Within HSE06-D3(BJ)//r²SCAN+rVV10, the reaction pyrrole → NC4H4* + H* (by N-H scission, opening one of the surface's Si-O bonds) on methylated amorphous SiO2 with 2.8 Si-CH3/nm² and 1.4 OH/nm² (model of SiOCH) (1.45 nm² cell) (remark: r2SCAN+rVV10 missed its lab check on barriers; one patch of a glass that a learned potential made; the slab may have a lower form) is found to have an activation energy E_a referenced to the adsorbed state of 2.17 eV and a transition-state energy relative to the separated reactants of 1.42 eV.
Within r²SCAN+rVV10, the etch step (*Si)3Si• + CH3F(g) → (*Si)3SiF + CH3(g) (the dangling bond taking F from CH3F) on Si(111) with every top Si atom bearing a single F (1.15 nm² cell) (remark: this method missed its lab check on barriers; its electronic state is in doubt; semilocal DFT tends to lower or remove radicals' barriers) is found to have an activation energy E_a, referenced to the adsorbed state of 0.53 eV, a transition-state energy relative to the separated reactants of 0.24 eV, a transition-state energy relative to the adsorbed products of 1.31 eV and an overall energy barrier, desorption included (largest energy rise from any state to any later state) of 0.53 eV.